r²SCAN gives a Zn atom (bonded to 4 O; 2.81 Å from the defect) at an O vacancy (charge +2; the missing O was bonded to 1 In and 3 Zn; nearest metals Zn at 2.1 Å, Zn at 2.1 Å, In at 2.5 Å, Zn at 2.8 Å and In at 3.3 Å) in a-In-Zn-O (cation ratio In:Zn = 1:3) (remark: not checked against measurements; a learned potential made the glass; without the cell's charged background, about 0.2 eV higher per unit of positive charge; with the core hole its sign may differ) an initial-state Zn 1s binding-energy shift (relative to its element's mean in the defect-free film) of 0.46 eV and an initial-state Zn 1s binding-energy shift (relative to the same atom without the defect) of 0.35 eV.